Simulation summary

compound  space group  case  functional  remark  result
an O vacancy near the interface of SiO2 on the polar faces of 4H-SiC  -  0.4 Å into the amorphous SiO2 from interface 2, the C face, (000-1), of 4H-SiC against SiO2, total charge +1, reaction: among the atoms of Si-H-C, a step that breaks C-H and forms C-Si and O-H  HSE  one path at one site in one model; the products have a lower arrangement; not checked against measurements  energy difference between final and initial states, E_f − E_i 1.27 eV
elementary step CH₃CH(CH₂)OH* + * → CH₃C(CH₂)OH* + H* on Ni(111)  -  -  harmonic transition-state theory on rev-vdW-DF2  this method missed its lab check on barriers  log10 of the rate constant of the forward reaction in s⁻¹ at 200 °C 11.0; log10 of the rate constant of the forward reaction in s⁻¹ at 300 °C 11.4; log10 of the rate constant of the forward reaction in s⁻¹ at 400 °C 11.6; 300 °C reverse rate constant per site at unit coverages, log10(k/s⁻¹) 6.3
pristine TiN (100) facet  -  N atom (bonded to 2 C and Hf) of intact adsorbed Hf(NMe2)4, coverage = 0.86/nm2  PBEsol ΔSCF on r2SCAN+rVV10 geometries  not checked against measurements; the hole is probably overscreened in this small cell; a charge-transfer final state, so the main line may lie higher  binding-energy shift ΔE_B of the N 1s level from that of N bound to 2 C and Hf in gaseous Hf[N(CH3)2]4 after addition of the adsorbate-free surface's work function φ -1.26 eV
a single Au adatom at an A step (with a square microfacet) of Au(111)  -  -  GGA-PBEsol  -  adsorption energy difference between the foot of the step and the terrace (step minus terrace, negative if the step is favored) -0.760 eV
aluminum phosphide AlP  F4̄3m  Ti on Al's site at the intrinsic stacking fault on (111), +1 charge state, referenced to the corresponding bulk site on the energetically favored side of the polar fault  PBEsol on rescaled r2SCAN geometries (VASP)  not checked against measurements; uncertain by about 0.005 eV from the potential step across the fault  E_site at d = 0.4 Å from the fault center (cation-face side, hexagonal layer) 0.007 eV; site energy E_site in hexagonal (ABA) stacking at a distance of 2.8 Å from the central plane of the fault in the anion-face direction 0.033 eV; E_site at d = 3.6 Å from the fault center (cation-face side, cubic layer) -0.004 eV
O-vacancy defect near the SiO₂/Si(001) interface, structure 2  -  1.4 Å into the amorphous SiO2 from interface 1, total charge +1, reaction: Si-H-Si → Si-Si + H on a nearby anion  r2SCAN + transition-state theory with a kT/h prefactor  one path at one site in one model; not checked against measurements  log10(k_f/s⁻¹) with zero-point energy correction at 125 °C -11.8; log10(k_f/s⁻¹) with zero-point energy correction at 400 °C -1.5; log10(k_reverse [s⁻¹]) at 125 °C, incl. ZPE -3.6; log10(k_reverse [s⁻¹]) at 400 °C, incl. ZPE 3.4
β-Si₃N₄(0001) with 6.0 NH₂/nm² and 6.0 NH/nm²  -  band of the scissor of NH2 bonded to Si (one mode per cell) at the reacting site after the step N-H* + SiMe3Cl → N-SiMe3* + HCl, 1.5 nm² supercell  GGA-PBEsol  not checked against measurements; the product may have lower forms; rough, from few k-points  in-plane IR intensity per cell (x + y) 13 km/mol
adsorbate-free Pt(111)  -  one impact of a neutral 6.8 eV Xe atom, polar angle of incidence 30°, impact parameters of 0.83 Å and 1.94 Å with respect to two first-layer Pt atoms, surface temperature 0 K, depth counted downward from the top host atom  r2SCAN molecular dynamics  one trajectory, not a mean  slab KE at t = 126.4 fs 2.86 eV; slab KE at t = 162.4 fs 2.11 eV; slab KE at t = 198.4 fs 1.52 eV; slab KE at t = 234.4 fs 1.55 eV; slab KE at t = 270.4 fs 1.46 eV; slab KE at t = 306.4 fs 1.80 eV
tungsten silicide WSi₂  -  step along [3-31] on the (110) surface, C11b structure, unreconstructed, one layer high, from the vicinal (2 1 -3) surface with terraces 3.4 Å wide, for the W atom with 9 neighbours within 3.13 Å  GGA-PBEsol  -  outward relaxation perpendicular to the vicinal surface relative to the bulk-terminated position -0.04 angstrom; average relative bond-length change Δd/d_bulk -0.3 %; occupied d-band center relative to the Fermi level -2.70 eV
Si(100)-(2×1), with one F on each dimer atom  -  etch step (*Si)2(*SiF)SiF + HF(g) → (*Si)2SiF2 + *SiHF (HF breaking the Si-Si dimer bond; doped with As; As in place of a subsurface Si, two bonds from the site), 1.18 nm² cell  RPBE//r2SCAN+rVV10  r2SCAN+rVV10 missed its lab check on barriers; a state is metallic, and so sensitive to the k-mesh; for very heavy doping, and the dopant's effect is uncertain by about 0.1 eV  activation energy E_a with respect to the adsorbed reactant state 1.54 eV; barrier height relative to the separated reactants 1.54 eV; ΔE‡_rev 2.34 eV
HfSiO4  I41/amd  La on Hf's site, in its lowest form at each charge  DD-r2SCAN  the supercell may bias an open shell's anisotropy; not checked against measurements  strain derivative of the formation energy in charge state 0 under tensile biaxial strain in the (001) plane -344 meV/%; minimum ∂E_form/∂ε over orientations, uniaxial tension along [100] with lateral relaxation, charge state 0 -171 meV/%; highest slope of formation energy vs. tensile strain among defect orientations, uniaxial stress along [100], charge 0 -154 meV/%
gaseous GaCl2(NEt2)  -  name: dichloro(diethylamido)gallium  ωB97M-V without VV10//ωB97X-D3(BJ)  -  μ_tot 2.85 D
bcc W(110) / δ-Ni2Si(010) junction  -  stacking from bottom to top, 9:2 coincidence cell, strain ≤ 2.1%, close-packed rows rotated by 6° from one crystal to the next  GGA-PBEsol  the same calculation in r2SCAN missed its lab check; an idealized interface  W_adh, Ni₂Si on W 4.68 J/m2
the gas-phase dissociative electron attachment e⁻ + Te(SiH3)2 → Te(SiH3) + SiH3⁻  -  -  B2GP-PLYP-D3(BJ)//ωB97X-D3(BJ)  not checked against measurements  thermochemical threshold E_th(0 K) 1.45 eV
Al(CH₃)₂ClF* → Al(CH₃)₂F* + Cl* on Al/Ir-terminated IrAl(110)  -  -  RPBE//rev-vdW-DF2  only an estimate, as no saddle converged  E_TS − E_IS, with the adsorbed reactant as initial state 0.57 eV
C₃H₆⁺(g) → CH₃CHCH⁺(g, rearranged) + H(g)  -  parent molecule: propene  ωB97M-V//ωB97X-D3(BJ)  not checked against measurements  0 K dissociation energy 2.46 eV